Simulation summary

r2SCAN gives a neutral vacancy on the Ba sublattice (next to 4 Cu and 8 Ge) in CuBa₂Ge₃ (space group Fmmm) (supercell of 24 atoms) a density of states within about 0.4 eV of the Fermi level of 0.392 states/eV per atom.